Calculated properties

Crystal & Symmetry & System & Theory & Result \\
\hline
Ba$_{4}$InGe & No. 2 & - & r2SCAN meta-GGA & quadrupole coupling size (Ge) 55.3 MHz; highest NQR line (Ge) 9.15 MHz \\
Sr5Zn3 & P4/mmm & - & r2SCAN meta-GGA & states at Fermi level 0.64 per eV per atom; unenhanced Sommerfeld coefficient 12.00 mJ/(mol K²) \\
cubic Cu$_{3}$VSe$_{4}$(110)/rhombohedral Ba$_{3}$V$_{2}$O$_{8}$(01$\bar{1}$2) interface & - & - & r²SCAN+rVV10 & work of separation 0.79 J/m²; interface dipole 2.30 eV \\
AuSeO$_{4}$ & No. 2 & T = 300 K & r²SCAN+rVV10 & frequency below which heat is carried in 100 nm grains (90%) 181 cm-1 \\
Li$_{3}$Pt$_{3}$O$_{8}$ & No. 166 & - & r2SCAN meta-GGA & volume 10.9 Å³/atom \\
CaWBO5 & C2/c & - & r²SCAN+U shifted to the HSE06 gap & refractive index at 589 nm 2.23 \\
stannite-type Cu$_{2}$HgSnS$_{4}$ & - & Mn$_{Sn}$ defect & HSE06 hybrid DFT & transition level above valence band (-1/-2) 0.50 eV; transition level below conduction band (-1/-2) 0.19 eV \\
CsSnPS4 & Pnma & holes & HSE06+SOC & highest power factor over relaxation time (300 K) 14 ×10¹⁰ W/(m K² s); highest power factor over relaxation time (600 K) 20 ×10¹⁰ W/(m K² s); highest power factor over relaxation time (900 K) 25 ×10¹⁰ W/(m K² s) \\